Formula; Space group; System; Theory; Result
Ba3BeN2O; P4/mmm; -; GGA-PBEsol; lowest zone-centre optic mode frequency (negative when imaginary) -45.02 1/cm
Pb4SnSTe4; R-3m; -; GGA-PBEsol; "lowest zone-centre optic mode frequency (negative when imaginary) 32.14 1/cm; in-plane (⊥ c) lattice thermal conductivity at 300 K 1.158 W/mK"
Sr2CaPbTe4; P2/m; -; r²SCAN; lowest zone-centre optic mode frequency (negative when imaginary) 41.12 1/cm
FeCo2Ga; Fm-3m; -; LDA; lowest zone-centre optic mode frequency (negative when imaginary) 224.4 1/cm
LaZn4Si3; P4/mmm; -; GGA-PBEsol; lowest zone-centre optic mode frequency (negative when imaginary) 64.47 1/cm
Ti3Mn; Immm; under an applied pressure of 4.5 GPa; PET-OMAD-S (machine-learned potential); lowest zone-centre optic mode frequency (negative when imaginary) 165.1 1/cm
RhPdZnAl; P4mm; -; LDA; lowest zone-centre optic mode frequency (negative when imaginary) 128.8 1/cm
Ba2BiSb2; Immm; -; optB88-vdW; lowest zone-centre optic mode frequency (negative when imaginary) 48.81 1/cm